First-principles data

## potassium cuprate(III), (100) film, ≈9 Å thick, K → Cs substitution at the outermost K sites
DFT-HSE06 results
ionization potential: 4.62 eV